Calculated properties

Cs2GeSe3 (C2/m)
functional: r2SCAN+rVV10
heat of formation: -1.1 eV atom⁻¹

perovskite O₃RhSc (121)
functional: DFT (r2SCAN)
surface energy: 1.8 J/m^2

In₂SbSe (P4/mmm)
functional: DFT (r2SCAN)
mean atomic volume: 26 A^3/atom

SrCu4Ag (Cmmm), (131) surface
functional: DFT (r2SCAN)
work function Φ: 3.4 eV

Cu₂LiSn (P6₃/mmc)
functional: DFT (r2SCAN)
heat of formation: -0.2 eV atom⁻¹

AlCa₈Ga₂ (C2/m)
functional: r2SCAN+rVV10
mean atomic volume: 31 A^3/atom

FeHf₁₄O₃₂Zr (P1)
functional: DFT (r2SCAN)
mass per unit volume: 9.50 g cm⁻³
energy relative to competing phases: 29 meV atom⁻¹
atomization energy per atom: 7.59 eV atom⁻¹

CdTe₃Zn₂ (22-1) (Cc)
functional: DFT (r2SCAN)
surface energy: 0.4 J/m^2

Zn2SiS4 (I-42m), (101) surface
functional: DFT (r2SCAN)
electron affinity Eea calculated with a semilocal XC functional: 3.25 eV
semilocal ionization energy: 6.69 eV

double perovskite strontium magnesium tungstate (110) (I4/m)
functional: DFT (r2SCAN)
remark: on (110), with the saddle 1.10 eV below the gas
DFT-r2SCAN reaction barrier for H₂O dissociation starting from the free molecule and clean surface: 0.00 eV

Hf₅N₅Zr (010) (C2/m)
functional: DFT (r2SCAN)
remark: on (010), with the saddle 0.59 eV below the gas
DFT-r2SCAN reaction barrier for H₂O dissociation starting from the free molecule and clean surface: 0.00 eV

Cl₆MnNb (P-31c)
functional: r2SCAN+U+rVV10
remark: the magnetic order is undecided
largest atomic magnetic moment: 4.48 μB
spontaneous magnetization: 0.35 T
energy gain of the FM state over the most stable alternative spin configuration: 0.0 meV per magnetic atom

Al₂Cu₂S₃Te (C2)
functional: DFT (r2SCAN)
mass per unit volume: 4.13 g cm⁻³
energy relative to competing phases: 46 meV atom⁻¹
atomization energy per atom: 4.05 eV atom⁻¹

Na2PdSe2 (Cmc21)
functional: HSE06+D3
mean atomic volume: 21 A^3/atom

Mg₃Se₂Te (Cc)
functional: DFT (r2SCAN)
optical dielectric constant calculated with r2SCAN: 4.54

Mn5Al8 (I-43m)
functional: DFT (r2SCAN)
root-mean-square band velocity at EF: 1.60 10⁵ m/s
plasma frequency for light polarized along a: 1.32 eV
plasma frequency along the b axis: 1.32 eV
Drude plasma frequency for E ∥ c: 1.32 eV